DFT results

ordered Mg0.25Hg0.5Cd0.25Ge0.5Si0.5P2 (P-4, no. 81), carriers: holes by PBEsol, with the gap widened to HSE06's → optical dielectric constant ε∞ with the gap opened to match HSE06 10.0, static dielectric constant ε0 with a scissor correction to the HSE06 gap 13.0